* LiPd3In4 in R-3m: isotropic Eliashberg theory in r²SCAN superconducting temperature by isotropic Eliashberg theory in r2SCAN 0.9 K
* Ba2Mg3Si4(203) surface in C2/m: r²SCAN work function 2.86 eV
* SrIr2P2 in P3221: r²SCAN+rVV10 net magnetic moment 0.00 μB/atom
* ZnAlON in P3m1, temperature: 300: r²SCAN lattice thermal conductivity in its best direction at 300 K by the Boltzmann equation in r2SCAN 61.74 W/(m K), mean lattice thermal conductivity with one isotope of each element at 300 K by the Boltzmann equation in r2SCAN 60.91 W/(m K), share of the heat-carrying phonons' scattering that is by four-phonon collisions at 300 K by the Boltzmann equation in r2SCAN 6.2 %, free path beyond which half of the heat is carried at 300 K by the Boltzmann equation in r2SCAN 162.7 nm, lattice thermal conductivity along a at 300 K by the Boltzmann equation in r2SCAN 61.74 W/(m K), lattice thermal conductivity along b at 300 K by the Boltzmann equation in r2SCAN 61.74 W/(m K)